ordered Mg0.75Zn0.25Se in R-3m by PET-OMAD-S (machine-learned potential) -> shear modulus (Hill average) 37.45 GPa, Young's modulus (Hill average) 94.59 GPa, elastic constant C11 115.4 GPa, elastic constant C12 43.72 GPa, elastic constant C13 40.24 GPa, elastic constant C33 118.8 GPa
SrLaPd2P2 in P-3m1 by PET-MAD-S 1.6 (machine-learned potential) -> shear modulus (Hill average) 36.35 GPa, Young's modulus (Hill average) 93.85 GPa, elastic constant C11 138.7 GPa, elastic constant C12 63.40 GPa, elastic constant C13 44.21 GPa, elastic constant C33 104.6 GPa
KTlHfF6 in P312 by GGA-PBEsol -> shear modulus (Hill average) 6.97 GPa, Young's modulus (Hill average) 18.50 GPa, elastic constant C11 40.17 GPa, elastic constant C12 26.60 GPa, elastic constant C13 10.22 GPa
BaSb2O6 in P4/mmm by MACE-MPA-0 (machine-learned potential) -> shear modulus (Hill average) 76.67 GPa, Young's modulus (Hill average) 193.6 GPa, elastic constant C11 277.5 GPa, elastic constant C12 43.62 GPa, elastic constant C13 85.29 GPa, elastic constant C33 238.2 GPa
CdSnO3 in R3c by MACE-MPA-0 (machine-learned potential) -> shear modulus (Hill average) 66.93 GPa, Young's modulus (Hill average) 174.3 GPa, elastic constant C11 273.7 GPa, elastic constant C12 130.5 GPa, elastic constant C13 96.59 GPa, elastic constant C33 176.0 GPa
K2CdBr2Cl2 in C2/m by PET-OMAD-S (machine-learned potential) -> shear modulus (Hill average) 8.93 GPa, Young's modulus (Hill average) 23.07 GPa, highest zone-centre vibration of the computed cell 228.5 cm⁻¹, Poisson's ratio (Hill average) 0.292, longitudinal speed of sound in a polycrystal 3.014 km/s, transverse speed of sound in a polycrystal 1.633 km/s
Zr3Ag2AuAl3 in P-62m by PET-MAD-S 1.6 (machine-learned potential) -> shear modulus (Hill average) 42.41 GPa, Young's modulus (Hill average) 113.0 GPa, elastic constant C11 200.2 GPa, elastic constant C12 71.15 GPa, elastic constant C13 106.8 GPa, elastic constant C33 104.9 GPa
Be2Zn5S4Se3 in R3m by PET-OMAD-S (machine-learned potential) -> shear modulus (Hill average) 34.70 GPa, Young's modulus (Hill average) 89.95 GPa, elastic constant C11 119.9 GPa, elastic constant C12 53.20 GPa, elastic constant C13 41.61 GPa, elastic constant C33 150.8 GPa
Al3PAs2 in I-4m2 by PET-OMat-S (machine-learned potential) -> shear modulus (Hill average) 41.61 GPa, Young's modulus (Hill average) 104.7 GPa, elastic constant C11 136.2 GPa, elastic constant C12 27.58 GPa, elastic constant C13 52.66 GPa, elastic constant C33 109.6 GPa
Cu2HgPbTe4 in I-42m by PET-OMAD-S (machine-learned potential) -> shear modulus (Hill average) 13.35 GPa, Young's modulus (Hill average) 36.57 GPa, elastic constant C11 57.92 GPa, elastic constant C12 41.12 GPa, elastic constant C13 41.11 GPa, elastic constant C33 58.67 GPa
Ba3Au2Zn2As4 in P-3m1 by SevenNet-l3i5 (machine-learned potential) -> shear modulus (Hill average) 21.31 GPa, Young's modulus (Hill average) 55.90 GPa, elastic constant C11 89.22 GPa, elastic constant C12 42.57 GPa, elastic constant C13 30.18 GPa, elastic constant C33 68.16 GPa
BaSrPt2Ga2Sn4 in Amm2 by PET-OMat-S (machine-learned potential) -> shear modulus (Hill average) 25.07 GPa, Young's modulus (Hill average) 65.94 GPa, highest zone-centre vibration of the computed cell 188.4 cm⁻¹, energy of mixing from BaPtGaSn2 and SrPtGaSn2 in the I4mm structure 1.256 meV/atom, Poisson's ratio (Hill average) 0.315, longitudinal speed of sound in a polycrystal 3.402 km/s